SiNi3 (Pm-3m), on the lattice of PtNi3 | GGA-PBE (remark: doubtful) | DOS near E_F (about ±0.2 eV) 0.526 states/eV per atom
Ti3Co3Ge2Si (P-6) | GGA-PBEsol | DOS near E_F (about ±0.2 eV) 0.817 states/eV per atom | spin polarization near E_F 1.83 % | maximum atom-resolved spin moment 0.053 μ_B
TaVSe5 (Pm), 1 GPa | GGA-PBE | DOS near E_F (about ±0.2 eV) 0.598 states/eV per atom | spin polarization near E_F 28.67 % | maximum atom-resolved spin moment 0.818 μ_B
θ-tantalum mononitride, uniaxially strained by +0.8% along [1-100] | r2SCAN+SOC | DOS near E_F (about ±0.2 eV) 0.018 states/eV per atom
NiAs2 (Fm-3m), +1.5% uniaxial strain along [110], other dimensions held | LDA | DOS near E_F (about ±0.2 eV) 0.311 states/eV per atom | mean Fermi velocity ⟨v_F⟩ 5.515 10⁵ m/s
Ti2HfCN2 (Imm2), uniaxially strained by -0.5% along [100] | r²SCAN | DOS near E_F (about ±0.2 eV) 0.350 states/eV per atom
antiperovskite CdCNi3 | GGA-PBE | DOS near E_F (about ±0.2 eV) 0.841 states/eV per atom | Drude plasma energy ħω_p averaged over directions 3.320 eV | orientation-averaged ρλ product 12.11 10⁻¹⁶ Ω m²
NbCu (P63/mmc) | PW91 (remark: doubtful) | DOS near E_F (about ±0.2 eV) 0.672 states/eV per atom
WReS2Se2 (P-6m2) | LDA | DOS near E_F (about ±0.2 eV) 0.520 states/eV per atom | maximum atom-resolved spin moment 0.000 μ_B
SrFeCdBi (I4/mmm) | GGA-PBEsol | DOS near E_F (about ±0.2 eV) 1.097 states/eV per atom | maximum atom-resolved spin moment 2.140 μ_B
TaVC2 (P-6m2) | GGA-PBE | DOS near E_F (about ±0.2 eV) 0.572 states/eV per atom | mean Fermi velocity ⟨v_F⟩ 4.435 10⁵ m/s
Mo2PS2 (R-3m), 6 GPa | GGA-PBE | DOS near E_F (about ±0.2 eV) 0.641 states/eV per atom
W3Ag (P2/m), +3% equibiaxial strain in (010) | r²SCAN | DOS near E_F (about ±0.2 eV) 0.655 states/eV per atom
TiWC (P3m1) | r²SCAN | DOS near E_F (about ±0.2 eV) 0.250 states/eV per atom | mean Fermi velocity ⟨v_F⟩ 2.349 10⁵ m/s
potassium hexachlorotungstate(IV) (Fm-3m) | PW91 | DOS near E_F (about ±0.2 eV) 1.091 states/eV per atom
CeB3C3 (R3m), -3% equibiaxial strain in (0001) | GGA-PBEsol (remark: doubtful) | DOS near E_F (about ±0.2 eV) 0.458 states/eV per atom
Cd2AsI (R-3m) | GGA-PBEsol | DOS near E_F (about ±0.2 eV) 0.246 states/eV per atom | mean Fermi velocity ⟨v_F⟩ 5.828 10⁵ m/s
GeSi2C2 (R3m) | vdW-DF | DOS near E_F (about ±0.2 eV) 0.257 states/eV per atom
ZrHf2NbN4 (Cmmm), uniaxially strained by +1.2% along [010] | GGA-PBE | DOS near E_F (about ±0.2 eV) 0.366 states/eV per atom | E(ε) − E(0) 2.656 meV atom⁻¹ | uniaxial stress σ (positive in tension) 6.120 GPa
WC-type NbN (P-6m2), -0.8% biaxial strain in the (0001) plane | GGA-PBE | DOS near E_F (about ±0.2 eV) 0.108 states/eV per atom | E(ε) − E(0) 3.306 meV atom⁻¹ | avg. in-plane stress (+ = tension) -6.021 GPa
Zr2Ta3N5 (R-3m), 20 GPa | GGA-PBE | DOS near E_F (about ±0.2 eV) 0.366 states/eV per atom
Ta2Nb2Si3Ge (Pm), (001)-plane biaxial strain: +1.5%, cell clamped out of plane | GGA-PBEsol | DOS near E_F (about ±0.2 eV) 0.426 states/eV per atom | E(ε) − E(0) 7.668 meV atom⁻¹ | avg. in-plane stress (+ = tension) 5.057 GPa
LiPbSn (P63/mmc) | LDA (remark: doubtful) | DOS near E_F (about ±0.2 eV) 0.436 states/eV per atom
GeSi3C3Sn (P3m1) | LDA | DOS near E_F (about ±0.2 eV) 0.132 states/eV per atom